DFT results

HSE06 on r2SCAN geometries run on Ta2C in P-3m1, Ag migration by the vacancy mechanism, on Ta's site, paired with a vacancy of Ta (remark: not checked against measurements; a hybrid on so coarse a k-mesh is unreliable in a metal; activation energies built on it missed their lab check) finished: in-plane migration barrier, (001) plane = 3.88 eV
r2SCAN-D4/SMD//B3LYP-D4 with 12 explicit outer waters run on ligand substitution [Pd(H2O)4]²⁺ + C3H3N2⁻ ⇄ [Pd(C3H4N2)(OH)(H2O)2]⁺ + H2O in aqueous medium, ligand, in any protonation state: imidazole (remark: the same calculation in ωB97M-V/SMD missed its lab check; the method's mean absolute error on like measurements is 1.9 log units; a structure keeps a stray imaginary mode) finished: log stability constant (log₁₀ K) at 25 °C = 23.0
rev-vdW-DF2 run on additional O adatom on Mo(110) already carrying 6.8 O atoms/nm², surface cell area 1.75 nm² (remark: this method missed its lab check on clean surfaces; the clean surface's cell may differ in width) finished: weakening of adsorption relative to the clean surface (positive if weaker) = 0.39 eV
HSE06 run on Si vacancy with added 4 H near the interface of SiO2 on the polar faces of 4H-SiC, depth 3.2 Å in the 4H-SiC, SiO2 on Si-face (0001), interface 1 (remark: one site in one model; not checked against measurements) finished: binding energy (positive if bound) relative to 4 free H atoms (Fermi level at the CBM of 4H-SiC) = 13.14 eV
HSE06 run on Ge, oxygen–hydrogen defect pair (O_{i}–H_{i}), at the measured lattice, charge +1, C2 symmetry, local vibrational mode: the 3rd highest of 5 finished: harmonic wavenumber for a supercell of 64 lattice sites with single-k-point sampling = 641 cm^-1
PBEsol run on bixbyite In2O3 in Ia-3, Fe on In's site, S6-symmetric In site, neutral, 5 unpaired electrons finished: Fe self-force constant along the softest principal axis = 6.2 eV/Å², middle eigenvalue of the on-site force-constant matrix of Fe = 10.6 eV/Å², on-site force constant of Fe along the stiffest direction = 10.6 eV/Å²
HSE06 + Boltzmann transport with a constant relaxation time run on ZrRhSn in P-62m, r2SCAN structure (remark: the same calculation in r2SCAN missed its lab check on Hall coefficients for a constant mean free path; so anisotropic that a polycrystal's value can lie far from the mean; numerically unsure, as it hardly conducts in one direction) finished: weak-field ordinary Hall coefficient at 295 K with the magnetic field along the a axis = 11.0 ×10⁻¹⁰ m³/C, ordinary part of the weak-field Hall coefficient at 295 K for H//c (R_H < 0 if electron-like) = 28.8 ×10⁻¹⁰ m³/C, direction-averaged initial slope dρ_H/dB of the ordinary Hall resistivity at 295 K (negative if electron-like) = 16.9 ×10⁻¹⁰ m³/C
HSE06 run on N on O's site in amorphous In-Ga-Zn oxide (In:Ga:Zn = 2:2:1), at an O site originally bonded to Zn at 1.91 Å, In at 2.14 Å, In at 2.18 Å, In at 2.25 Å, Fermi level at the conduction band minimum, against ½N2 and ½O2 (remark: a learned potential made the glass; not checked against measurements, and a related check on crystals missed; a single hole may be bound too weakly; one site in one model) finished: formation energy in charge state 0 = 4.95 eV